{"formula": "Ru(0001), with a quarter layer of O in hcp hollows (2×2)", "case": "surface Ru atom (bonded to O and 9 Ru, and to Cl of the adsorbate; 1.1 Å below the adsorbate-free surface's top heavy atom; one of 2 alike) beside intact adsorbed MoOCl4, coverage 0.99 per nm²", "xc": "RPBE ΔSCF on r2SCAN+rVV10 geometries", "remark": "its lab check passed, but had no case like this; at best metastable, as a reacted form is lower", "Ru 3d5/2 core-level binding energy (CLBE, Fermi-level reference, aligned to one measured peak) [eV]": 280.14, "ruthenium 3d5/2 core-electron binding energy shift (ΔCEBE) from the same level in the substrate [eV]": 0.14}
{"formula": "bare RuAl(110)", "case": "surface Ru atom (bonded to H, 6 Al and 4 Ru, and to C of the adsorbate; 0.1 Å above the adsorbate-free surface's top heavy atom) beside reacted ZnEt2 (split into C2H5Zn (on Ru) and C2H5 (on Ru)), coverage 1.00 per nm²", "xc": "RPBE ΔSCF on r2SCAN+rVV10 geometries", "remark": "its lab check passed, but had no case like this; its calibration, in a metal, may not carry over; other products may be lower", "Ru 3d5/2 core-level binding energy (CLBE, Fermi-level reference, aligned to one measured peak) [eV]": 278.78}